Crystal & Space group & Method & Remark & V/N [Å^3/atom] \\
\hline
orthorhombic Cu$_3$NiO$_4$ & Fmmm & PBEsol & doubtful & 10.4 \\
monoclinic BaAuNiF$_6$ & C2 & MACE-MPA-0 (machine-learned potential) & - & 18.0 \\
Ba2SO & Pnnm & HSE06 & - & 27.2 \\
Ca2Zr3O8 & C2/m & r2SCAN & - & 14.4 \\
chalcopyrite-type BeSiP$_2$ & - & PBEsol+D3(BJ)-ATM & - & 16.1 \\
orthorhombic SrYAgSTe$_2$ & Cmcm & PBEsol & - & 26.6 \\
tetragonal Ti$_2$GeO$_6$ & P4$_2$/mnm & HSE06 & - & 10.0 \\
monoclinic Nb$_2$Pt$_2$Ag$_3$Pd$_5$ & Cm & r2SCAN & - & 15.8 \\
orthorhombic SiSO & I2$_1$2$_1$2$_1$ & r2SCAN & - & 18.5 \\
VW4Si10 & Fmmm & PET-OMat-S (machine-learned potential) & - & 13.5 \\
orthorhombic Rb$_2$MgZnAu$_2$Te$_4$ & C222 & MACE-MPA-0 (machine-learned potential) & - & 35.5 \\
triclinic BaGe$_7$As$_6$P$_6$ & P$\bar{1}$ & SevenNet-l3i5 (machine-learned potential) & - & 24.0 \\
orthorhombic Ti$_4$SiN$_2$ & Cmcm & HSEsol & - & 11.7 \\
hexagonal Zr$_3$MnAl$_3$Si$_2$ & P$\bar{6}$2m & r2SCAN+rVV10 & - & 16.5 \\
rhombohedral BaCaTe$_2$ & R$\bar{3}$m & r2SCAN & - & 38.0 \\
tetragonal ZrFe$_4$Si$_2$ & P4$_2$/mnm & HISS & doubtful & 14.0 \\